formula	space group	case	theory	remark	result
reaction Rh(acac)(cod)* + O* → Rh(cod)* + CH3C(O)2CHC(CH3)O* on Rh(211) precovered with 7.9 O per nm²	-	1.78 nm² cell, acac: acetylacetonate, cod: 1,5-cyclooctadiene	r2SCAN+rVV10//rev-vdW-DF2	the same calculation in rev-vdW-DF2 missed its lab check on clean surfaces' barriers; the surface itself rearranges; the layer rearranges into a higher form than its reference, and a lower one may exist; only an estimate, as no saddle converged; the slab's lower magnetic state isn't used	activation energy relative to the separately adsorbed reactants 1.28 eV
reaction Mo((CH3)3CN)2(N(CH3)2)2* → Mo(CH3C(CH2)(CH3)N)((CH3)3CN)(N(CH3)2)2* + H* on Si-terminated tetragonal MoSi2(112) precovered with 2.4 N(CH3)2 per nm²	-	1.65 nm² of surface per periodic cell	optB88-vdW//rev-vdW-DF2	the same calculation in rev-vdW-DF2 missed its lab check on clean surfaces' barriers; the layer rearranges into a higher form than its reference, and a lower one may exist	Ea from the adsorbed reactant 1.88 eV; transition-state energy relative to the gas-phase reactant -0.58 eV
α-cristobalite SiO₂(101) surface with 4.9 single silanol groups/nm²	-	reaction O-Ta(NMe2)4* → O-Ta(NMe2)2(NMeCH2)* + HNMe2 (hydrogen transfer between ligands; following O-H* + Ta(NMe2)5 → O-Ta(NMe2)4* + HNMe2; the grafted Ta is bonded to one O of the surface), calculated in a cell of 1.63 square nanometers	HSE06-D3(BJ)//r2SCAN+rVV10	-	slab LUMO energy relative to vacuum after the reaction step (any gaseous product removed) -0.94 eV
ZrSiO4	I41/amd	interstitial H next to interstitial H, charge +1, spin 1/2, about C1 symmetry, nucleus: O with 1 Si at 1.61 Å and 2 Zr at 2.17 to 2.20 Å, 2.17 Å from the atom with the most spin	DD-PBE0 on HSE06 geometries	this charge is never the stable one	isotropic part of the ¹⁷O hyperfine tensor 4.84 MHz; electron–nuclear dipolar coupling constant T for ¹⁷O (A∥ = A_iso + 2T) -2.72 MHz; spin density integrated over the atom's Voronoi cell 0.049 electrons